crystal, space group, case, method, remark, result
RhNiCuZn, "F-43m, No. 216", -, HSEsol, -, electronic DOS in a window of about ±0.4 eV centered on the Fermi energy 0.610 states/eV per atom
TaRhCu4, "F-43m, No. 216", "substitutional Pd impurity at the Cu site (Pd_{Cu}), dopant: Pd, 25%", BLYP, -, electronic DOS in a window of about ±0.4 eV centered on the Fermi energy 0.596 states/eV per atom
Nb5Cr4Al, "P4/mmm, No. 123", -, OFR2, -, electronic DOS in a window of about ±0.4 eV centered on the Fermi energy 0.915 states/eV per atom
Ti4MnAu3, P4/mmm, "Zr substituting for Ti (13-fold site), 6.25% Zr", DFT-r2SCAN, -, electronic DOS in a window of about ±0.4 eV centered on the Fermi energy 0.726 states/eV per atom; spin polarization near EF 12.60 %; max. atomic spin moment ms 0.944 μ_B
MoSi2C3, P63mc, "N substituting for C (next to 3 Mo and 1 Si), 1 in 24", DFT-HSE06, -, electronic DOS in a window of about ±0.4 eV centered on the Fermi energy 0.217 states/eV per atom
Nb2ReWSe8, Cm, -, r2SCAN+D3(BJ), "doubtful: the average over energy may be far from the value at the Fermi level itself, and can even change the other way", electronic DOS in a window of about ±0.4 eV centered on the Fermi energy 0.331 states/eV per atom
Cu6SnO8, "Fm-3m, No. 225", "neutral vacant O site (Va_{O}), 30-atom host supercell", PBEsol+D3(BJ), -, electronic DOS in a window of about ±0.4 eV centered on the Fermi energy 0.450 states/eV per atom
Sb8Te3, "C2/m, No. 12", -, TM, -, electronic DOS in a window of about ±0.4 eV centered on the Fermi energy 0.195 states/eV per atom
MnNiSn, "F-43m, No. 216", -, DFT-PBEsol, -, electronic DOS in a window of about ±0.4 eV centered on the Fermi energy 0.598 states/eV per atom; spin polarization near EF 10.70 %; max. atomic spin moment ms 3.244 μ_B
W5Mo, "P4/mmm, No. 123", "substitutional vanadium impurity at the W site (site 3 of 3), on 1 of 20 sublattice sites", rev-vdW-DF2, -, electronic DOS in a window of about ±0.4 eV centered on the Fermi energy 0.492 states/eV per atom
CuPS, "Pnma, No. 62", "neutral native S interstitial (S_{i}), 24-atom host supercell", DFT-r2SCAN, -, electronic DOS in a window of about ±0.4 eV centered on the Fermi energy 0.063 states/eV per atom
Nb2F5, "Im-3m, No. 229", "neutral vacant F site (Va_{F}) (site 2 of 2), 42-atom host supercell", OFR2, "doubtful: the average over energy may be far from the value at the Fermi level itself, and can even change the other way", electronic DOS in a window of about ±0.4 eV centered on the Fermi energy 0.178 states/eV per atom
PdNi7, "P4/mmm, No. 123", -, DFT-r2SCAN, -, electronic DOS in a window of about ±0.4 eV centered on the Fermi energy 1.193 states/eV per atom; spin polarization near EF -74.30 %; Hill shear modulus 97.11 GPa; Hill Young's modulus EH 252.7 GPa; second-order elastic constant C11 359.1 GPa; second-order elastic constant C12 110.0 GPa
Ga5As3Te3, "Pmm2, No. 25", -, DFT-PBEsol, -, electronic DOS in a window of about ±0.4 eV centered on the Fermi energy 0.075 states/eV per atom
Ti2Pt3Ni3, "Pmmm, No. 47", "neutral Ti on the Pt site (Ti_{Pt}) (next to 6 Ni, 2 Pt and 4 Ti), 32-atom host supercell", r2SCAN+rVV10, -, electronic DOS in a window of about ±0.4 eV centered on the Fermi energy 0.511 states/eV per atom; spin polarization near EF 4.22 %; cell spin magnetic moment 1.542 μ_B; max. atomic spin moment ms 0.591 μ_B
L12 Fe3Pt, "Pm-3m, No. 221", -, DFT-HSE06, "doubtful: the cells may be in different spin or electronic states, so their differences needn't come from the stated change", electronic DOS in a window of about ±0.4 eV centered on the Fermi energy 0.583 states/eV per atom; spin polarization near EF -73.91 %
Ti5Si, "Cmmm, No. 65", -, DFT-r2SCAN, -, electronic DOS in a window of about ±0.4 eV centered on the Fermi energy 1.160 states/eV per atom
SnGe4Si9, "R3m, No. 160", "neutral Si on the Ge site (Si_{Ge}) (next to 1 Si and 3 Sn), 42-atom host supercell", DFT-r2SCAN, -, electronic DOS in a window of about ±0.4 eV centered on the Fermi energy 0.058 states/eV per atom
SrMg6Al2, "P4/mmm, No. 123", "neutral B interstitial (B_{i}), 72-atom host supercell", OFR2, -, electronic DOS in a window of about ±0.4 eV centered on the Fermi energy 0.421 states/eV per atom
anti-NiAs-type niobium nitride, -, "substitutional W impurity at the Nb site (W_{Nb}), on 1 of 18 sublattice sites", DFT-HSE06, -, electronic DOS in a window of about ±0.4 eV centered on the Fermi energy 0.102 states/eV per atom
Co4Cu3NiP4, I-42m, -, DFT-r2SCAN, -, "electronic DOS in a window of about ±0.4 eV centered on the Fermi energy 0.487 states/eV per atom; energy of mixing ΔE_mix (reference states: CoNiP and CoCuP, both in space group P4/nmm) 3.139 meV atom⁻¹"
Ta5W2, "R-3m, No. 166", -, DFT-r2SCAN, -, electronic DOS in a window of about ±0.4 eV centered on the Fermi energy 0.890 states/eV per atom
Y3Au4Si4, Immm, "Ag substituting for Au (3-fold site), 25% Ag", DFT-PBEsol, -, electronic DOS in a window of about ±0.4 eV centered on the Fermi energy 0.394 states/eV per atom
Zr5Ti4Ir4, "I4/m, No. 87", -, r2SCAN+SOC, -, electronic DOS in a window of about ±0.4 eV centered on the Fermi energy 0.875 states/eV per atom
VPd12Ag3, "P4/mmm, No. 123", "neutral vanadium on the Ag site (site 1 of 2), 32-atom host supercell", MS-PBEl, "doubtful: the cells may be in different spin or electronic states, so their differences needn't come from the stated change", electronic DOS in a window of about ±0.4 eV centered on the Fermi energy 1.001 states/eV per atom; cell spin magnetic moment 3.9 μ_B
AgCu2I4, I-4, "neutral Ag vacancy, 35-atom cell", DFT-r2SCAN, -, electronic DOS in a window of about ±0.4 eV centered on the Fermi energy 0.864 states/eV per atom
HfNi2Si2, "I4/mmm, No. 139", "substitutional Cd impurity at the Hf site (Cd_{Hf}), on 1 of 5 sublattice sites", rev-vdW-DF2, -, electronic DOS in a window of about ±0.4 eV centered on the Fermi energy 0.518 states/eV per atom
SrPtGa6, P4/mmm, "neutral Ga vacancy (9-fold site), 32-atom cell", DFT (LDA), -, electronic DOS in a window of about ±0.4 eV centered on the Fermi energy 0.334 states/eV per atom
Sr2Ni3AuSb4, "C222, No. 21", "substitutional Si impurity at the Sb site (Si_{Sb}) (site 1 of 3), on 1 of 12 sublattice sites", DFT-r2SCAN, -, electronic DOS in a window of about ±0.4 eV centered on the Fermi energy 0.484 states/eV per atom
HfIr3B4, "P63/m, No. 176", "neutral B on the Ir site (B_{Ir}), 32-atom host supercell", DFT-PBEsol, -, electronic DOS in a window of about ±0.4 eV centered on the Fermi energy 0.241 states/eV per atom
Mg5Sc3, "Cmmm, No. 65", "substitutional Nb impurity at the Sc site (Nb_{Sc}) (14-fold site), on 1 of 12 sublattice sites", HSE03, -, electronic DOS in a window of about ±0.4 eV centered on the Fermi energy 0.670 states/eV per atom
HfTaS2Te2, "P3m1, No. 156", "neutral Hf on the Ta site (Hf_{Ta}), 24-atom host supercell", rVV10, -, electronic DOS in a window of about ±0.4 eV centered on the Fermi energy 0.453 states/eV per atom